First-principles data

Q: What does ωB97M-V//r2SCAN+rVV10 give for tetrakis(dimethylamido)hafnium adsorbed on a full inhibitor layer of phenylphosphonic acid (bound by PhPO3H2 + OH* → PC6H5O3* + H* + H2O; 3.3 per nm²) on amorphous HfO$_{2}$ with 6.7×10¹⁴ OH/cm² (slab cell with a surface area of 1.19 nm²) (remark: not checked against measurements; one patch of a glass that a learned potential made)?
A: The non-dissociative adsorption energy (negative if bound) is -1.18 eV.

Task: estimate the transition-state theory on r2SCAN+rVV10 result for the reaction [C3H3N2]* + Ru(tmm)(CO)3 → [C3H3N2]Ru(tmm)(CO)2* + CO (Ru(tmm)(CO)3 = tricarbonyl(trimethylenemethane)ruthenium) at a full inhibitor layer of imidazole (bound by imidazole → C3H3N2* + ½ H2; 6.1 per nm²) on pristine Cu(111) (supercell area 1.48 nm², p$_{gas}$ = 10 Pa) (remark: not checked against measurements; from a constrained structure, not a true saddle; the final products' energy is unknown; with estimated vibrations).
Answer: log10 of net reaction events per site per second at 150 °C, disregarding competing reactions -35.6, log10 of net reaction events per site per second at 250 °C, disregarding competing reactions -29.0 and log10 of net reaction events per site per second at 350 °C, disregarding competing reactions -24.5

Task: estimate the r2SCAN+rVV10 result for a full inhibitor layer of (dimethylamino)dimethyl(3,3,3-trifluoropropyl)silane (bound by SiMe2(C2H4CF3)(NMe2) → SiC7H15NF3* + ½ H2) on clean TiN (100) facet (1.78 nm² periodic slab, molecular surface concentration 1.7 nm⁻²) (remark: this layer may not form).
Answer: E$_{vac}$ − E$_{F}$ 3.07 eV

Task: estimate the optB88-vdW//r2SCAN+rVV10 result for the reaction Hf(NMe2)4 → Hf(NMe2)3* + NMe2* (Hf(NMe2)4 = tetrakis(dimethylamido)hafnium) at a full inhibitor layer of (tert-butyl)(dimethylamino)dimethylsilane (bound by SiMe2(tBu)(NMe2) → SiC8H20N* + ½ H2; 2.0 per nm²) on pristine W(110) (slab cell with a surface area of 1.48 nm²) (remark: not checked against measurements; a higher saddle may lie on the way; the inhibitors move aside, over an unknown barrier).
Answer: TS energy relative to separated reactants 2.47 eV, activation barrier from the adsorbed state 3.43 eV and shift of the transition-state energy by the inhibitor, inhibited less uninhibited surface, each at its best site 5.44 eV

Q: What does r2SCAN+rVV10 give for tetrakis(ethylmethylamido)hafnium adsorbed on amorphous SiO$_{2}$ surface with a Si-CH$_{3}$ density of 4.1 nm⁻² (slab cell with a surface area of 1.45 nm²) (remark: one patch of a glass that a learned potential made; the slab may have a lower form)?
A: The closest H···H contact between the adsorbed molecule and the surface is 2.14 Å and the net charge of the adsorbed molecule by Bader charge analysis is 0.02 e.

Task: estimate the transition-state theory on r2SCAN+rVV10 result for the reaction Cu(hfac)2 → C10HCuF12O4* + H* (by C-H scission; Cu(hfac)2 = bis(hexafluoroacetylacetonato)copper) at a full inhibitor layer of (dimethylamino)trimethylsilane (bound by SiMe3(NMe2) → SiC5H14N* + ½ H2; 1.9 per nm²) on pristine Ru(0001) (supercell area 1.57 nm², p$_{gas}$ = 10 Pa) (remark: not checked against measurements; an unconfirmed saddle; the adsorbed precursor is ionized, so this holds only at about one per cell; the inhibitors move aside, over an unknown barrier; with estimated vibrations).
Answer: Arrhenius activation energy for reaction from the adsorbed state (250 °C) 0.49 eV, log10(A / s⁻¹) for the reaction from the adsorbed state at 250 °C 10.6 and log10 k$_{fwd}$ (k$_{fwd}$ in s⁻¹, adsorbed reactant) at 250 °C 5.8